Calculated properties

crystal  system  theory  remark  Gibbs energy change under standard-state conditions at 25 °C [kJ/mol]
the aqueous conversion of [Ni(C2H3O2)3(H2O)3]⁻ (octahedral, triplet, ligand bound by 3 carboxyl O) to [Ni(C2H3O2)3(H2O)]⁻ (octahedral, triplet, ligand bound by 5 carboxyl O)  balanced by liquid water; ligand, in any protonation state: acetate  ωB97M-V/SMD//B3LYP-D4 with no outer waters  not checked against measurements  -9.0
aqueous conversion of [Zr(C6H12NO3)(OH)(H2O)] (distorted octahedral, singlet, ligand bound by 3 alcohol O and 1 amine N) to [Zr(C6H13NO3)(OH)2] (octahedral, singlet, ligand bound by 2 alcohol O, 1 alcohol OH and 1 amine N, protonated at coordinated alcohol O)  balanced by liquid water; ligand, in any protonation state: triethanolamine  ωB97M-V/SMD//B3LYP-D4 with no outer waters  not checked against measurements  -8.0
aqueous conversion of [Sn(NH2OH)(OH)(H2O)2]⁺ (distorted seesaw, singlet, ligand bound by 1 O on N, protonated at amine N) to [Sn(NH2OH)(OH)(H2O)2]⁺ (seesaw, singlet, ligand bound by 1 amine N, protonated at O on N)  ligand, in any protonation state: hydroxylamine  ωB97M-V/SMD//B3LYP-D4 with no outer waters  not checked against measurements  1.9
the aqueous conversion of [Au(C2H6NO)(H2O)2]²⁺ (square planar, singlet, ligand bound by 1 alcohol O and 1 amine N) to [Au(C2H7NO)(OH)(H2O)]²⁺ (square planar, singlet, ligand bound by 1 alcohol OH and 1 amine N, protonated at coordinated alcohol O)  balanced by liquid water; ligand, in any protonation state: ethanolamine  PBE0-D3(BJ)/SMD//B3LYP-D4 with no outer waters  not checked against measurements  6.0
the aqueous conversion of [Mg(C2H7O7P2)(H2O)4]⁺ (octahedral, singlet, ligand bound by 2 phosphoryl O, protonated at alcohol O and phosphoryl O ×3) to [Mg(C2H7O7P2)(H2O)5]⁺ (octahedral, singlet, ligand bound by 1 phosphoryl O, protonated at alcohol O and phosphoryl O ×3)  balanced by liquid water; ligand, in any protonation state: 1-hydroxyethane-1,1-diphosphonate  ωB97M-V/SMD//B3LYP-D4 with no outer waters  not checked against measurements  11.5
aqueous conversion of [Zr(C4H2O4)(OH)2(H2O)2] (octahedral, singlet, ligand bound by 2 carboxyl O) to [Zr(C4H3O4)(OH)3(H2O)2] (octahedral, singlet, ligand bound by 1 carboxyl O, protonated at carboxyl O)  balanced by liquid water; ligand, in any protonation state: maleate  ωB97M-V/SMD//B3LYP-D4 with 12 explicit outer waters and a learned potential's vibrations  not checked against measurements; unsure by about 10 kJ/mol  45.0
aqueous conversion of [Sn(NH3)(OH)(H2O)2]⁺ (distorted seesaw, singlet) to [Sn(NH3)(OH)(H2O)3]⁺ (square pyramidal, singlet)  balanced by liquid water  LC-ωPBE-D3(BJ)/SMD//B3LYP-D4 with no outer waters  not checked against measurements  18.3
aqueous conversion of [Sn(HPO4)(OH)(H2O)]⁻ (distorted trigonal pyramidal, singlet, ligand bound by 1 phosphoryl O, protonated at phosphoryl O) to [Sn(HPO4)(OH)]⁻ (trigonal pyramidal, singlet, ligand bound by 2 phosphoryl O, protonated at phosphoryl O)  balanced by liquid water; ligand, in any protonation state: phosphate  r2SCAN-D4/SMD//B3LYP-D4 with no outer waters  not checked against measurements  10.0
aqueous conversion of [Sr(C3H2O4)(OH)(H2O)5]⁻ (roughly dodecahedral, singlet, ligand bound by 2 carboxyl O) to [Sr(C3H2O4)(OH)(H2O)4]⁻ (capped trigonal prismatic, singlet, ligand bound by 2 carboxyl O)  balanced by liquid water; ligand, in any protonation state: malonate  PBE0-D3(BJ)/SMD//B3LYP-D4 with no outer waters  not checked against measurements  -8.9
aqueous conversion of [Ta(C2O4)2(OH)2(H2O)]⁻ (pentagonal bipyramidal, singlet, ligand bound by 4 carboxyl O) to [Ta(C2HO4)(C2O4)(OH)3]⁻ (octahedral, singlet, ligand bound by 3 carboxyl O, protonated at carboxyl O)  balanced by liquid water; ligand, in any protonation state: oxalate  ωB97M-V/SMD//B3LYP-D4 with no outer waters  not checked against measurements  16.6
the aqueous conversion of [GeCl(OH)(H2O)2] (seesaw, singlet) to [GeCl(OH)] (bent, singlet)  balanced by liquid water  LC-ωPBE-D3(BJ)/SMD//B3LYP-D4 with no outer waters  not checked against measurements  -1.6
aqueous conversion of [Hf(C7H3NO4)(OH)2(H2O)2] (pentagonal bipyramidal, singlet, ligand bound by 2 carboxyl O and 1 ring N) to [Hf(C7H3NO4)(OH)2(H2O)3] (dodecahedral, singlet, ligand bound by 2 carboxyl O and 1 ring N)  balanced by liquid water; ligand, in any protonation state: dipicolinate  ωB97M-V/SMD//B3LYP-D4 with no outer waters  not checked against measurements  19.4
aqueous conversion of [Ge(C2H4O2)(OH)(H2O)]⁺ (distorted trigonal pyramidal, singlet, ligand bound by 1 carboxyl O, protonated at carboxyl O) to [Ge(C2H3O2)(H2O)2]⁺ (trigonal pyramidal, singlet, ligand bound by 1 carboxyl O)  balanced by liquid water; ligand, in any protonation state: acetate  r2SCAN-D4/SMD//B3LYP-D4 with no outer waters  not checked against measurements  13.4
aqueous conversion of [Cu(C10H13N2O8)]⁻ (distorted octahedral, doublet, ligand bound by 2 amine N and 4 carboxyl O, protonated at carboxyl O) to [Cu(C10H13N2O8)(H2O)]⁻ (square pyramidal, doublet, ligand bound by 2 amine N and 2 carboxyl O, protonated at carboxyl O)  balanced by liquid water; ligand, in any protonation state: ethylenediaminetetraacetate  r2SCAN-D4/SMD//B3LYP-D4 with no outer waters  not checked against measurements  9.3
aqueous conversion of [CuBr2(H2O)3] (square pyramidal, doublet) to [CuBr2(H2O)4] (octahedral, doublet)  balanced by liquid water  ωB97M-V/SMD//B3LYP-D4 with no outer waters  not checked against measurements  10.7
the aqueous conversion of [Cu(C2H8N2)(OH)(H2O)]⁺ (square planar, doublet, ligand bound by 2 amine N) to [Cu(C2H8N2)(OH)(H2O)2]⁺ (square pyramidal, doublet, ligand bound by 2 amine N)  balanced by liquid water; ligand, in any protonation state: ethylenediamine  ωB97M-V/SMD//B3LYP-D4 with 12 explicit outer waters and a learned potential's vibrations  not checked against measurements; unsure by about 10 kJ/mol  7.0
aqueous conversion of [Ba(C6H5O2)(H2O)8]⁺ (capped square antiprismatic, singlet, ligand bound by 1 phenolic O, protonated at phenolic O) to [Ba(C6H5O2)(H2O)7]⁺ (dodecahedral, singlet, ligand bound by 1 phenolic O, protonated at phenolic O)  balanced by liquid water; ligand, in any protonation state: catecholate  r2SCAN-D4/SMD//B3LYP-D4 with no outer waters  not checked against measurements  -8.4
aqueous conversion of [Ag(C3H2O4)2]³⁻ (linear, singlet, ligand bound by 2 carboxyl O) to [Ag(C3H2O4)2]³⁻ (seesaw, singlet, ligand bound by 4 carboxyl O)  ligand, in any protonation state: malonate  ωB97M-V/SMD//B3LYP-D4 with no outer waters  not checked against measurements  1.4
aqueous conversion of [Ni(NH3)(H2O)5]³⁺ (octahedral, doublet) to [Ni(NH3)(H2O)5]³⁺ (octahedral, quartet)  -  ωB97M-V/SMD//B3LYP-D4 with no outer waters  not checked against measurements  65.6
aqueous conversion of [TiF(OH)3(H2O)2]⁻ (distorted octahedral, doublet) to [TiF(OH)3]⁻ (tetrahedral, doublet)  balanced by liquid water  ωB97M-V/SMD//B3LYP-D4 with no outer waters  not checked against measurements  6.5
the aqueous conversion of [Zr(C9H6NO)(OH)3(H2O)] (distorted octahedral, singlet, ligand bound by 1 phenolic O and 1 ring N) to [Zr(C9H6NO)(OH)3(H2O)2] (octahedral, singlet, ligand bound by 1 phenolic O)  balanced by liquid water; ligand, in any protonation state: 8-hydroxyquinolinate  LC-ωPBE-D3(BJ)/SMD//B3LYP-D4 with no outer waters  not checked against measurements  36.5
aqueous conversion of [WO3(C6H5O)(OH)]²⁻ (distorted trigonal bipyramidal, singlet, ligand bound by 1 phenolic O) to [WO2(C6H5O)(OH)3]²⁻ (octahedral, singlet, ligand bound by 1 phenolic O)  balanced by liquid water; ligand, in any protonation state: phenolate  LC-ωPBE-D3(BJ)/SMD//B3LYP-D4 with no outer waters  not checked against measurements  17.1
aqueous conversion of [Mn(C6H6O7)(H2O)3] (octahedral, sextet, ligand bound by 1 alcohol OH and 2 carboxyl O, protonated at carboxyl O and coordinated alcohol O) to [Mn(C6H6O7)(H2O)5] (octahedral, sextet, ligand bound by 1 carboxyl O, protonated at alcohol O and carboxyl O)  balanced by liquid water; ligand, in any protonation state: citrate  PBE0-D3(BJ)/SMD//B3LYP-D4 with no outer waters  not checked against measurements  13.0
aqueous conversion of [Y(C2H4NO2)(OH)(H2O)5]⁺ (dodecahedral, singlet, ligand bound by 1 amine N and 1 carboxyl O) to [Y(C2H4NO2)(OH)(H2O)6]⁺ (square antiprismatic, singlet, ligand bound by 1 carboxyl O)  balanced by liquid water; ligand, in any protonation state: glycinate  PBE0-D3(BJ)/SMD//B3LYP-D4 with no outer waters  not checked against measurements  16.7